Compound, Symmetry, System, Method, Remark, Formation energy [eV]
ordered Sc0.4In0.2Al0.4N, Imm2, "neutral indium on the scandium site (site 2 of 2), 50-atom cell, from the pure elements", TM, doubtful: it includes the strain energy of another functional's geometry, 4.6
Ni1 Pd2 Se4, Imma, "neutral nickel-site vacancy, 28-atom cell, from the pure elements", r2SCAN+rVV10, -, 2.1
Ti3Cu2Al, P4/mmm, "neutral Ti-on-Al antisite, 24-atom cell, from the pure elements", TPSS, doubtful: it includes the strain energy of another functional's geometry, 0.9
Ag14 Au1 Zn1, Amm2, "neutral hydrogen interstitial defect, 32-atom cell, from the pure elements", HSE06, doubtful: it includes the strain energy of another functional's geometry, 0.7
SrMgAl3, I-4m2, "neutral Sr vacancy, 45-atom cell, from the pure elements", r2SCAN-L, doubtful: it includes the strain energy of another functional's geometry, 2.9
P1 Pt3 Se4 Y8, R-3m, "neutral yttrium-site vacancy (next to 3 Pt and 3 Se), 32-atom cell, from the pure elements", PET-OMat-S (machine-learned potential), -, 2.6
ordered HfSe1.75Te0.25, P3m1, "neutral hafnium-site vacancy (site 4 of 4), 36-atom cell, from the pure elements", r2SCAN+D3(BJ), -, 8.1
Pd1 Sn1 Zr1, P63/mmc, "neutral tin-site vacancy, 36-atom cell, from the pure elements", r²SCAN, -, 2.0
Ca2 La1 Se3, P-3m1, "neutral interstitial selenium, 24-atom cell, from the pure elements", PET-OMat-S (machine-learned potential), -, 1.2
Ge1 Ni1 Zr4, I422, "neutral germanium-site vacancy, 24-atom cell, from the pure elements", r2SCAN+SOC, doubtful: it includes the strain energy of another functional's geometry, 3.5
ordered SnS0.2Te0.8, C2/m, "neutral tin-site vacancy (site 3 of 3), 30-atom cell, from the pure elements", r2SCAN+rVV10, "doubtful: the cells may differ in a second way, such as a distortion that only some of them made, so their differences needn't come from the stated change", 0.4
Zn2SeTe, P3m1, "neutral Te-on-Zn antisite (next to 3 Se and 1 Te), 36-atom cell, from the pure elements", PET-OMat-S (machine-learned potential), -, 2.8